Calculated properties

Calculations on the reaction CH3C(CH2)C(CH2)(CH3)O* → dmbd* + O* on Ru(0001) (dmbd: 2,3-dimethylbutadiene) with RPBE//rev-vdW-DF2 yield an activation barrier relative to the adsorbed reactant of 0.49 eV.

With optB88-vdW//rev-vdW-DF2, we obtain for the elementary step Mo(CO)₄* + * → Mo(CO)₃* + CO* on Mo(321) (remark: the same calculation in rev-vdW-DF2 missed its lab check) an activation barrier relative to the adsorbed reactant of 0.56 eV.